First-principles data

reduced-density amorphous InGaZnO4 (ρ = 5.24 g cm⁻³), O atom (neighbours Ga at 1.89 Å (which has 4 O), Ga at 1.96 Å (4 O), Ga at 2.01 Å (4 O); 1.77 Å from the defect) at an O vacancy (charge +2; the missing O was bonded to 2 Ga and 1 Zn; nearest metals Ga at 1.8 Å, Ga at 2.0 Å, Zn at 2.3 Å, Zn at 3.0 Å and Zn at 3.7 Å), 1 eV broadening, energies calibrated against the measured ZnO peak / r2SCAN with half a core hole (remark: not checked against measurements; a learned potential made the glass; includes a lasting rearrangement of the glass) / peak photoabsorption cross section in the single-peaked O K-edge spectrum 1.59 Mb